cation-codoped polar orthorhombic Hf$_{0.5}$Zr$_{0.5}$O$_2$ containing Ge (6.25% of cation sites) and Ti (6.25% of cation sites), stress-free, one quasi-random Hf14Zr14Ge2Ti2O64 cell
functional: DFT-LDA
mean static permittivity (at fixed strain): 26.4
static permittivity along the long axis a (at fixed strain): 20.9
static permittivity along b (at fixed strain): 29.2
static permittivity along the polar axis c (at fixed strain): 29.2